compound	symmetry	method	calculated band gap indirectness (E_dir − Eg) from the optimally tuned hybrid [eV]
LaBN2	R-3c	an optimally tuned hybrid (PBE-based, with a spin-orbit correction)	0.00